DFT results

4H-SiC, Si monovacancy paired with a B-on-C substitution, Si_h–C_k site pair, total magnetization 2 μ_B (q = -1) and 1 μ_B (q = -2) / r²SCAN (remark: the same atoms are lower as another defect; such values missed their lab check) / relaxation energy (charge -1, from the geometry of charge -2) 0.31 eV / Huang Rhys factor (charge -1, from the geometry of charge -2) 4.6 / effective phonon energy (charge -1, along the -1/-2 configuration coordinate) 56 meV / relaxation energy (charge -2, from the geometry of charge -1) 0.31 eV / Huang Rhys factor (charge -2, from the geometry of charge -1) 4.4 / effective phonon energy (charge -2, along the -1/-2 configuration coordinate) 59 meV